With r2SCAN, we obtain for Hf2AlN (R-3m) a density ρ of 10.53 g/cm^3, an energy relative to the most stable decomposition products of 104 meV per atom, an atomisation energy per atom of 6.38 eV atom⁻¹ and a D(EF) of 0.33 per eV per atom.
With r2SCAN, we obtain for B4 Fe3 Mn4 (P-4m2, No. 115) a density ρ of 7.01 g/cm^3, an energy relative to the most stable decomposition products of 37 meV per atom, an atomisation energy per atom of 5.00 eV atom⁻¹ and a D(EF) of 0.43 per eV per atom.
With r2SCAN, we obtain for a Pt3Ti gate electrode on a-HfO2 (remark: a learned potential made the glass; this method failed a lab check: effective work function on HfO₂) an effective work function (EWF) of 4.58 eV.
Calculations on H1 Sc1 Te1 (P63/mmc, No. 194) with HSE06 yield a calculated minimum direct energy gap of 1.53 eV and a calculated band gap with SOC of 1.25 eV.
With r²SCAN+rVV10, we obtain for ordered InBr0.5Cl0.5 (Pmc21, No. 26) a rigidity modulus of 8 GPa and a Young's modulus (Y) of 21 GPa.
With r²SCAN+rVV10 with HSE06 band edges, we obtain for P63mc GaN(11-20) on Pna21 ZnGeN2(010), fit 2 a valence band offset Ev(GaN) − Ev(ZnGeN2) of 0.162 eV and a conduction band offset Ec(GaN) − Ec(ZnGeN2) of 0.0966 eV. As measured, the interface of GaN with ZnGeN2 has a valence band offset of 1.55 eV (ZnGeN2's edge is the higher, film, average of Zn 3d and Ge 3d results, XPS).
Calculations on BiOCl (001) (P4/nmm) deposited on MgAl2Se4 (0001) (R-3m) with r²SCAN+rVV10 yield a W_sep of 0.191 J/m^2, a shortest nearest-neighbour distance across the interface of 3.47 Å and an interface dipole potential of 0.00110 eV.
Calculations on an AlN (10-10) (P63mc)/Mg2SiO4 (100) (Pnma) junction with r²SCAN+rVV10 with HSE06 band edges yield a valence band offset Ev(AlN) − Ev(Mg2SiO4) of 1.93 eV and a conduction band offset Ec(AlN) − Ec(Mg2SiO4) of 0.793 eV.
With r²SCAN+rVV10, we obtain for BiOCl (001) (P4/nmm) deposited on CdCN2 (11-20) (R-3m), lattice match 3 a W_sep of 0.270 J/m^2, a shortest nearest-neighbour distance across the interface of 3.00 Å and an interface dipole potential of -0.287 eV.
Calculations on Fddd TiGe2(010) on R-3m Ba3V2O8(0001) with r²SCAN+rVV10 yield a shortest nearest-neighbour distance across the interface of 3.32 Å and an interface dipole potential of 1.23 eV.
With r²SCAN with HSE06 band edges, we obtain for a Ca3Pt gate electrode on a-Al2O3 (remark: a learned potential made the glass; doubtful) a hole Schottky barrier of 5.09 eV.
With r²SCAN+rVV10 with HSE06 band edges, we obtain for a SrS (100) (Fm-3m)/RbSmS2 (0001) (R-3m) junction (remark: 4f levels left out) a valence band offset Ev(SrS) − Ev(RbSmS2) of -2.61 eV and a conduction band offset Ec(SrS) − Ec(RbSmS2) of -2.28 eV.
Calculations on In1 Sb1 Te2 Zr2 (P-4m2, No. 115) with r2SCAN yield a ΔEf of -0.8 eV atom⁻¹.
With HSE06 with spin–orbit coupling, we obtain for the Si–Ge heterointerface, coherently strained to (110)-oriented Si a conduction band offset Ec(Ge) − Ec(Si) of 0.144 eV, a valence band offset Ev(Si) − Ev(Ge) of -1.09 eV, a calculated bandgap of Si of 1.12 eV and a calculated bandgap of Ge of 0.173 eV. Experiment gives the interface of Ge with Si a valence band offset of 0.78 eV (in size, unstrained, derived from SiGe alloy core levels assumed as reference, spatially resolved EELS). Experiment gives the interface of Ge with Si (amorphous) a conduction band offset of 0.5 eV (Si's edge is the higher, film, a-Si/a-Ge, from optical gaps and measured zero valence offset).
Calculations on the Al–ZnS (001) interface with r2SCAN yield an interfacial energy per unit area (γ_int) of 0.225 J/m^2.
Calculations on the a-MgZrO3/4H-SiC interface with r2SCAN (remark: a learned potential made the glass) yield a density of the dielectric of 4.39 g/cm^3 and an ε_inf (insulator) of 3.79.